DFT results

| compound | space group | case | functional | remark | result |
|---|---|---|---|---|---|
| Si–Si hydrolysis of Si(SiH₃)₂(OH)-SiH₃ (silicon cluster model, aqueous, H₃PO₄-assisted) | - | 3 further explicit waters, etchant at 1 mol/L, direct path with no adduct | PBE0-D3(BJ)/SMD//B3LYP-D4 | this method missed its lab check; the change with temperature is unreliable | log10 of the pseudo-first-order Eyring rate constant per bond in s⁻¹ at 80 °C and 1 mol/L etchant -6.6; log10 of the pseudo-first-order Eyring rate constant per bond in s⁻¹ at 160 °C and 1 mol/L etchant -5.0 |
| a-SiO₂ (4.1 OH/nm²) | - | reaction O-H* + Ru(tmm)(CO)3 → O-Ru(CO)3(tmm·H)* (Ru(tmm)(CO)3 = tricarbonyl(trimethylenemethane)ruthenium) at a full inhibitor layer of (dimethylamino)trimethylsilane (bound by SiMe3(NMe2) + H* → SiC3H9* + C2H7N; 2.8 per nm²), less one molecule per cell,, 1.45 nm² cell | optB88-vdW//r2SCAN+rVV10 | not checked against measurements; one patch of a glass that a learned potential made; the slab has a lower form | energy of the transition state with respect to the separated reactants 0.84 eV; reaction barrier from the adsorbed state 1.68 eV; shift of the transition-state energy by the inhibitor, inhibited less uninhibited surface, each at its best site 0.94 eV; reaction energy to the adsorbed products, relative to the separated reactants -0.38 eV |
| diamond cubic Si | - | Ga–Fe defect pair (Ga(Si)–Feᵢ), charge 0, spin 3/2, about C3v symmetry, nucleus: Si with 3 Si at 2.35 to 2.39 Å, 1 Ga at 2.44 Å and 1 Fe at 2.69 Å, 2.69 Å from the atom with the most spin, mean of 3 alike | DD-PBE0 on HSE06 geometries | the isotropic part lacks core polarization | ²⁹Si isotropic hyperfine coupling constant -9.93 MHz; ²⁹Si dipolar hyperfine coupling T (A∥ = a_iso + 2T) -1.56 MHz |
| [Mn(NH₃)₃(H₂O)₃]³⁺ in aqueous solution | - | octahedral, quintet | ωB97M-V/SMD//B3LYP-D4 with no outer waters | - | lowest Wiberg bond order from Mn to ammonia 0.40; highest Wiberg bond order from Mn to ammonia 0.42; smallest WBI between Mn and a coordinated water molecule 0.17; highest WBI among the Mn–H2O bonds 0.27 |
| interstitial O₂ molecule in a-InZnO with In:Zn = 1:1 | - | at a site beside a void where it rests at charge 0 as a triplet O2 molecule, with O bonded to no metal, and O bonded to no metal | r2SCAN meta-GGA | a learned potential made the glass; not checked against measurements, and a related check on crystals missed; one site in one model; in a larger cell the conduction band may take its electrons | effective correlation energy U 1.90 eV |
| one hydrogen atom introduced into the amorphous TaN structure | - | in one cell, at the highest saddle of the easiest endless path, with nearby atoms Ta 1.82, Ta 1.83, Ta 1.85 Å away | r2SCAN meta-GGA | a learned potential made the glass | Bader charge Q_B of hydrogen -0.70 e; approximate partial volume of H 1.7 Å^3; maximum host-atom displacement (Ta atom) 0.53 angstrom |
| w-AlN | - | Mo interstitial | DD-RSH-CAM | the guest may have taken a host atom's site | nearest-neighbour distance d_NN of Mo (neighbour: N), charge +5 1.78 angstrom; nearest-neighbour distance d_NN of Mo (neighbour: N), charge +4 1.90 angstrom |
| reaction Mo(N(CH3)2)4* → Mo(CH3NCH2)(N(CH3)2)3* + H* on Mo(110) precovered with 3.4 C2H5 per nm² | - | 1.75 nm² cell | optB88-vdW//rev-vdW-DF2 | the same calculation in rev-vdW-DF2 missed its lab check on clean surfaces' barriers | energy barrier for the surface reaction from the adsorbed initial state 0.56 eV; transition-state energy referenced to the vapor-phase reactant -2.07 eV; ΔΔE_TS (covered − clean, each vs. gas phase) 1.46 eV |
| HfO₂:Sn (Pca2₁, Sn on 6.25% of cation sites) | - | (111) film at -2% biaxial strain, one quasi-random Hf30Sn2O64 cell | r2SCAN meta-GGA | not checked against measurements | mean static relative permittivity at constant strain 20.2; ε_⊥ (static, normal to the film plane, fixed strain) 21.6; mean high-frequency relative permittivity 4.71; low-frequency dielectric constant along [100], the long axis, at constant strain 18.0; clamped static relative permittivity along b 21.5; static dielectric constant parallel to the polarization axis c at constant strain 21.1 |
| gas-phase reaction Sc(Me-amd)Cp2 → ScHCp2 + CH3NC(CH3)NCH2 | - | Me-amd: N,N'-dimethylacetamidinate | rev-vdW-DF2//PBE0-D3(BJ) | not checked against measurements | reaction enthalpy Δ_rH at T = 298 K 318.0 kJ/mol |
| TiSi | Pnma | 0.2 at.% excess Si | RPBE + dilute-defect thermodynamics | the same calculation in r2SCAN missed its lab check on diffusion in compounds; a lower path may exist | Arrhenius activation energy of D_a for the Si antisite-vacancy pair at 300 °C, including defect formation and migration 3.36 eV; Arrhenius activation energy of D_a for the Ti antisite-vacancy pair at 300 °C, including defect formation and migration 12.14 eV |
| bixbyite In₂O₃ | Ia3̄ | vacancy–H defect pair (V(O)–Hᵢ), net spin 1 μB at charge +2 and 0 μB at charge +1, in a metastable form at charge +1 | r2SCAN meta-GGA | one charge is never the lowest (negative U); the pair isn't bound at some charges; the host also self-traps holes; such values missed their lab check | 0 K emission peak width (FWHM) for capture of a VBM hole by the +1 charge state 0.34 eV |
| amorphous phase of In-Ga-Zn-O with 2:1:2 cation stoichiometry | - | Zn atom (neighbours O at 1.93, 1.94 and 2.11 Å; nearest metal In at 3.00 Å; 1.89 Å from the defect) at an O vacancy (charge +1; the missing O was bonded to 2 In, 1 Ga and 1 Zn; nearest metals Ga at 1.8 Å, Zn at 1.9 Å, In at 2.7 Å, In at 2.7 Å and Zn at 3.3 Å) | LAK on r2SCAN geometries | a learned potential made the glass; this form is never the stable one in HSE06 | s-like net spin within the atom's PAW radius 0.048 electrons; p-projected spin density integrated over the atomic PAW sphere 0.046 electrons; n_d↑ − n_d↓ in the atom's PAW sphere 0.004 electrons |
| diffusion of the Cu self-interstitial along the (211) twin boundary in θ-CuAl2 | - | - | r2SCAN meta-GGA | not checked against measurements | segregation energy relative to the same defect in bulk CuAl₂ (negative = favourable) -0.82 eV |
| polar orthorhombic (space group No. 29) HfO₂ co-substituted with La (3.12% of cation sites) and Gd (3.12% of cation sites) plus compensating O-site vacancies (1.56% of O sites) | - | stress-free, one quasi-random Hf30LaGdO63 cell | DFT (PBEsol) | - | mean static relative permittivity at constant strain 22.8; low-frequency dielectric constant along [100], the long axis, at constant strain 20.6; clamped static relative permittivity along b 24.4; static dielectric constant parallel to the polarization axis c at constant strain 23.5 |
| interstitial O₂ molecule in a-InZnO with In:Zn = 2:1 | - | mean over sites beside voids | r2SCAN meta-GGA | a learned potential made the glass; not checked against measurements, and a related check on crystals missed | E_c − ε(0/2-) 0.24 eV; E_c − ε(0/1-) 0.37 eV; E_c − ε(1-/2-) 0.10 eV |